monoclinic Pb2SiGe2 (space group Cm, no. 8); HSE06 hybrid DFT; electronic DOS in a window of about ±0.2 eV centered on the Fermi energy: 0.121 states/eV per atom
monoclinic Cu2AuPtPd (space group Cm, no. 8), at 10 gigapascals; DFT (PBEsol); electronic DOS in a window of about ±0.2 eV centered on the Fermi energy: 0.442 states/eV per atom
tetragonal Ni2LuSi2 (space group I4/mmm, no. 139), uniaxially strained by +1% along [100]; SOGGA; electronic DOS in a window of about ±0.2 eV centered on the Fermi energy: 0.593 states/eV per atom; strain energy: 0.770 meV atom⁻¹; uniaxial stress (+ tensile, − compressive): 1.919 GPa
cubic HgAt (space group F-43m, no. 216); TASK; electronic DOS in a window of about ±0.2 eV centered on the Fermi energy: 0.723 states/eV per atom; avg. Fermi velocity vF: 4.191 10⁵ m/s